Simulation summary

- Sr4Bi2O [I4mm]: r²SCAN lowest optical phonon at the zone centre (negative if imaginary) 54.38 cm⁻¹, mean electronic relative permittivity 8.084, long-wavelength refractive index (mean over directions) 2.843
- Cd2Pb2P3Sb [C2], lattice parameters set to Cd2Sn2P3Sb values: PET-OMat-S (machine-learned potential) lowest optical phonon at the zone centre (negative if imaginary) 31.86 cm⁻¹
- Li3CeBi2 [P-3m1], (10-10) biaxial strain, ε∥ = +1.5%, ε⊥ = 0: r²SCAN lowest optical phonon at the zone centre (negative if imaginary) 60.91 cm⁻¹
- Ti2Pt2GeSi [R3m]: GGA-PBEsol lowest optical phonon at the zone centre (negative if imaginary) 90.23 cm⁻¹